When the removal of one surface atom as Si(g) on 4H polytype SiC(11-20), adsorbed O coverage 14.9 nm⁻² on the initially clean surface (1.07 nm^2 surface supercell) is calculated with RPBE//r2SCAN+rVV10 (remark: not checked against measurements; a lower structure may exist; a rebuilt layer, which a real surface needn't reach; an upper bound), the energy required for removal at the least strongly held site found, any ligands being taken from the surface is 6.18 eV. We ran RPBE//r2SCAN+rVV10 on the removal of one surface atom as GeBr4(g) on pristine rutile GeO2(110) after substitution of 2 Br for each of 2.8 O/nm² (1.07 nm^2 surface supercell) (remark: not checked against measurements; an upper bound; sensitive to the slab's thickness) and found that its energy required for removal at the least strongly held site found, any ligands being taken from the surface is -1.40 eV.